a (10-11) grain boundary in Ru with O in hole 3
functional: PET-MAD (a learned potential)
segregation energy per defect: -0.449 eV
grain boundary excess volume: 0.558 Å

Se for Ge in plane 2 (site 3, with 1 Ti and 4 Ge as neighbours) at a contact of amorphous Ti0.50Ge0.50 on Ge, sample 1
functional: HSE06 with spin–orbit coupling
segregation energy with respect to a bulk site: -1.97 eV
electron Schottky barrier shift Δφ<sub>Bn</sub>: -0.336 eV

sulfur incorporated in the film on the Si site surrounded by 5 Ti and 3 Si atoms (site 8) in wide sample 9 of silicon contacted with amorphous Ti<sub>0.50</sub>Si<sub>0.50</sub>
functional: r2SCAN (VASP, relaxed)
segregation energy with respect to a bulk site: -2.14 eV
electron Schottky barrier shift Δφ<sub>Bn</sub>: 0.00982 eV
volume change on adding the dopant: 8.22 Å^3

C-doped a-Ti<sub>0.50</sub>(Si,Ge)0.50 contact on Si<sub>0.5</sub>Ge<sub>0.5</sub> (sample 17, dopant on Ge site 1 in the film, coordination 3 Ge + 1 Si)
functional: r²SCAN
volume change on adding the dopant: -19.8 Å^3
residual energy (dopant removed): 0.0022 eV
absolute residual volume change after dopant removal: 0.31 Å^3

O<sub>2</sub> on the oxygen-precovered (0001) surface of zirconium (1/2 monolayer O)
functional: HSE06 (our DFT code)
activation energy for O<sub>2</sub> dissociation: 0.00 eV
O<sub>2</sub> dissociative chemisorption energy: -11.1 eV
work function of the surface before the arrival of O<sub>2</sub>: 4.05 eV

a-Zr<sub>0.50</sub>Si<sub>0.50</sub>/Si interface model 3 with P_Si in plane 4 (site 1, 4 Si in the first shell)
functional: r2SCAN (VASP, relaxed)
segregation energy with respect to a bulk site: -0.366 eV
electron Schottky barrier shift Δφ<sub>Bn</sub>: -0.690 eV
volume change on adding the dopant: -0.630 Å^3

Ge jump along the O-Si⁴⁺-O unit at site 25, with Si-O-Si angles of 143° and 147°, in model A of the Si(110)/SiO<sub>2</sub> interface strained by -0.1%
functional: PET-MAD (a learned potential)
formation energy referenced to the atom in crystalline Si: 3.93 eV
E<sub>mig</sub>: 0.573 eV

Ru (10-14) grain boundary with substitutional S at both the loose and tight sites
functional: LDA (CP2K, on a learned potential's structure)
RA product: 0.7877 fΩ m²

selenium incorporated in the film on the Si site surrounded by 4 Ti and 3 Si atoms (site 1) in wide sample 1 of silicon contacted with amorphous Ti<sub>0.50</sub>Si<sub>0.50</sub>
functional: r²SCAN
volume change on adding the dopant: 8.16 Å^3
residual energy (dopant removed): -4e-05 eV
absolute residual volume change after dopant removal: 0.072 Å^3

As for Si in plane 2 (site 1, with 4 Si as neighbours) at a contact of amorphous Ti0.50Si0.50 on Si, sample 15
functional: a tunnelling model on HSE06 with spin–orbit coupling
log10(contact resistivity in ohm-cm²): -9.21

O/Ir(111) at +3% strain
functional: BEEF-vdW (Quantum ESPRESSO, free layers: 2, k points: 12, layers: 4)
O adsorption energy at 1/4 ML coverage: -1.78 eV
adsorption energy E<sub>ads</sub> of the O added between 1/4 and 1/2 ML: -1.37 eV
differential adsorption energy of oxygen on going from 1/2 to 1 monolayer: -0.753 eV
Φ(1/4 ML) − Φ(clean): 0.10 eV
vertical vibrational frequency of oxygen at a coverage of 1/4 monolayer: 412 cm^-1

Li diffusion (q = +1) via the O–Si⁴⁺–O path around site 31 (∠Si–O–Si = 157° and 141°) in Si(001)/SiO<sub>2</sub> interface model B at a strain of -1.5%
functional: PET-MAD (a learned potential)
formation energy referenced to the atom in crystalline Si and the host in the same charge state: -1.18 eV
total-energy change for the migration step: -0.145 eV

O/Lu(0001)
functional: r2SCAN (our DFT code, four layers)
O adsorption energy at 1/4 ML coverage: -6.67 eV
Φ(1/4 ML) − Φ(clean): 0.081 eV
vertical vibrational frequency of oxygen at a coverage of 1/4 monolayer: 263 cm^-1

As impurity occupying Si site 3 in atomic plane 1 of an amorphous Ti<sub>0.62</sub>(Si,Ge)0.38 contact to Si<sub>0.5</sub>Ge<sub>0.5</sub> (sample 1, neighbouring atoms: 2 Ti, 1 Ge and 2 Si)
functional: PET-MAD (a learned potential, unrelaxed)
segregation energy with respect to a bulk site: -0.598 eV

Sb-doped a-Ti<sub>0.33</sub>(Si,Ge)0.67/Si<sub>0.5</sub>Ge<sub>0.5</sub> interface (sample 1, dopant on Si site 10 of the film, next to 6 Ti, 1 Ge and 1 Si)
functional: r2SCAN (VASP, relaxed)
segregation energy with respect to a bulk site: -0.417 eV
electron Schottky barrier shift Δφ<sub>Bn</sub>: -0.148 eV
volume change on adding the dopant: 15.7 Å^3

Si atom jump along Si(III)–O–Ge (substitutional Ge at the Si(IV) position) at the boundary between Si(110) and SiO<sub>2</sub> (structure A, -6.0% strain, crossing 1, 125° Si–O–Si angle)
functional: PET-MAD (a learned potential)
formation energy referenced to the atom in crystalline Si: 2.64 eV
total-energy change for the migration step: 0.522 eV

reaction in which AlF inserts into the bond between H<sub>3</sub>Si and OH
functional: OrbMol (a learned potential, on PBE0 structures)
complex binding energy: 30.17 kJ/mol
energy barrier of the insertion reaction: 64.54 kJ/mol
energy change of the reaction: -100.86 kJ/mol

insertion of AlH into the H<sub>3</sub>Si–Br bond
functional: OrbMol (a learned potential, on PBE0 structures)
complex binding energy: 8.23 kJ/mol
energy barrier of the insertion reaction: 43.36 kJ/mol
energy change of the reaction: -174.88 kJ/mol

a (11-22) grain boundary in Ru with C in hole 1
functional: r2SCAN (our DFT code, relaxing)
segregation energy per defect: -0.949 eV
grain boundary formation energy: 0.15 J m⁻²
grain boundary excess volume: 0.290 Å

Σ17(410) grain boundary in W (structure 2) with B at interstitial sites 1 and 2
functional: PET-MAD (a learned potential)
segregation energy per defect: -3.95 eV
grain boundary excess volume: 0.367 Å

Sn_Si defect coordinated to 1 Ti and 4 Si at site 4 in plane 2 of Si/a-Ti<sub>0.50</sub>Si<sub>0.50</sub> junction sample 15
functional: r²SCAN
volume change on adding the dopant: 8.93 Å^3
residual energy (dopant removed): 0.0016 eV
absolute residual volume change after dopant removal: 0.18 Å^3

(20-21)-plane grain boundary in elemental Ru
functional: r2SCAN (CP2K, on a learned potential's structure)
RA product: 0.4991 fΩ m²

a-Ti<sub>0.50</sub>Si<sub>0.50</sub>/Si interface model 17 with P_Si in plane 5 (site 1, 4 Si in the first shell)
functional: r2SCAN (VASP, relaxed)
segregation energy with respect to a bulk site: -0.312 eV
electron Schottky barrier shift Δφ<sub>Bn</sub>: -0.937 eV
volume change on adding the dopant: -1.19 Å^3

Si hopping along Si⁰-Si²⁺-O at a Si(110)/SiO2 interface, model D (entry 25: Si-Si 2.35 Å, Si-O-Si 134°)
functional: HSE06 (VASP, on relaxed structures)
formation energy referenced to the atom in crystalline Si: 2.60 eV
E<sub>mig</sub>: 1.23 eV

oxygen on a monolayer of Ru on Ir(111) at -4% strain
functional: PET-MAD (a learned potential)
O adsorption energy at 1/4 ML coverage: -3.42 eV
adsorption energy E<sub>ads</sub> of the O added between 1/4 and 1/2 ML: -3.26 eV
differential adsorption energy of oxygen on going from 1/2 to 1 monolayer: -2.01 eV
vertical vibrational frequency of oxygen at a coverage of 1/4 monolayer: 555 cm^-1

a-Co<sub>0.50</sub>Si<sub>0.50</sub>/Si interface model 2 with P_Si in plane 3 (site 3, 4 Si in the first shell)
functional: r2SCAN (our DFT code, unrelaxed)
segregation energy with respect to a bulk site: -0.614 eV
electron Schottky barrier shift Δφ<sub>Bn</sub>: -0.642 eV

O–Si⁴⁺–O pathway for oxygen migration around site 30 of the SiO<sub>2</sub>/Si(001) interface (model B, Si–O–Si bridge angles of 153° and 157°)
functional: PET-MAD (a learned potential)
total-energy change for the migration step: 0.276 eV
E<sub>mig</sub>: 0.791 eV

oxygen on a monolayer of W on Os(0001)
functional: PET-MAD (a learned potential)
O adsorption energy at 1/4 ML coverage: -5.35 eV
adsorption energy E<sub>ads</sub> of the O added between 1/4 and 1/2 ML: -5.33 eV
differential adsorption energy of oxygen on going from 1/2 to 1 monolayer: -4.90 eV
vertical vibrational frequency of oxygen at a coverage of 1/4 monolayer: 550 cm^-1

S-doped Mo Σ13(320) GB (substitutional, open site + tight site)
functional: PET-MAD (a learned potential, grain ang: 18, relaxed ang: 13)
segregation energy per defect: -1.79 eV
grain boundary formation energy: 0.0841 J m⁻²
grain boundary excess volume: 0.915 Å

reaction in which BCl inserts into the bond between H<sub>3</sub>Si and SiH<sub>2</sub>Cl
functional: OrbMol (a learned potential, on PBE0 structures)
energy barrier of the insertion reaction: 12.01 kJ/mol
energy change of the reaction: -221.00 kJ/mol
triplet energy of the inserting species relative to its singlet: 203.64 kJ/mol

a Σ11(113) grain boundary in Ir with O in hole 1
functional: LDA (SIESTA, on a learned potential's structure, single-ζ)
RA product: 0.7792 fΩ m²

a Σ5(310) grain boundary in Mo with O in hole 1 and C in hole 2 and S for its tight atom
functional: r2SCAN (VASP, on a learned potential's structure, coarse mesh)
segregation energy per defect: -1.39 eV